Computed values

We ran DFT-PBE on a neutral S-on-Hf antisite in a sheet of HfS2 (36-atom cell) (remark: doubtful) and found that its valence band maximum below the vacuum level is 6.39 eV.
We ran DFT (LDA) on the (112̄0) surface plane of In₂AlSb₂As (P3m1) (11.1 Å film) and found that its valence band maximum below the vacuum level is 4.91 eV.
We ran PBEsol+D3(BJ) on the (111) surface plane of antifluorite Mg₂Sn (7.8 Å film) and found that its valence band maximum below the vacuum level is 3.56 eV.
When the (001) surface plane of BC8 C (6.7 Å film, hydrogen-capped) is calculated with DFT-r2SCAN, the valence band maximum below the vacuum level is 3.68 eV.